compound  case  method  Hirshfeld group spin population ρ_spin(NH2)  lowest Hirshfeld spin population on one C atom that bears no H  highest Hirshfeld spin population on one C atom that bears no H  lowest integrated Hirshfeld spin density on a single CH group  max. Hirshfeld spin population per CH group  Hirshfeld spin population on the N atom not bonded to H
gaseous 4-NCC6H4NH2⁺  doublet, cation of: 4-aminobenzonitrile  ωB97X-D3(BJ)  0.28  -0.02  0.26  -0.05  0.16  0.16